Compound, Symmetry, System, Functional, Mean nearest-neighbour (NN) spacing [Å], Vertical distance between the film's topmost and bottommost nuclei [Å], Smallest interatomic separation [Å]
ZrNiSi, I4/mmm, "(001) surface, 12.9 Å film", DFT-r2SCAN, 2.483, 10.49, 2.354
MgCdZnSe3, P3m1, "(11-20) surface, 4.2 Å film", DFT-HSE06, 2.453, 2.672, 2.381
InGa₄As₂Sb₃, R3m, "(112̄0) slab, 4.3 Å thick film", DFT-r2SCAN, 2.524, 2.843, 2.396
Hf4MoGe3, I4/mcm, "(101) surface, 7.0 Å film", DFT-r2SCAN, 2.690, 5.996, 2.564
V4AuCuC2, P-6m2, "(11-20) surface, 5.8 Å film", DFT-r2SCAN, 2.110, 4.484, 1.917
BaSn₂O₃, Imma, "(0 0 1) slab, 10.3 Å thick film", DFT-r2SCAN, 2.161, 8.460, 2.011
Hf3Si2, P4/mbm, "(101) surface, 8.0 Å film", DFT-r2SCAN, 2.605, 7.247, 2.409
chalcopyrite CuBSe₂, I4̄2d, "(1 1 0) slab, 9.3 Å thick film", DFT-HSE06, 2.111, 8.644, 1.919